compound, case, functional, O-Al bond length (min) [angstrom], maximum O–Al bond length [angstrom]
hydroxylated α-Al2O3(0001) surface with 15.3 bridging OH groups per nm², surface O atom (bonded to 4 Al; 2.2 Å below the surface's top heavy atom; one of 21 alike), r2SCAN+rVV10, 1.85, 1.97